Simulation summary

crystal  system  method  remark  work function [eV]
Nb1 S2 Se2 Ta1  2D sheet  r²SCAN  -  5.9
HfTiS2Se2  sheet, +0.5% biaxial strain in its plane  GGA-PBEsol  -  5.5
Se2 Te2 Ti1 V1  2D sheet  GGA-PBE  doubtful  4.7
Zr2Se3S  sheet, -3% biaxial strain in its plane  GGA-PBE  doubtful  5.3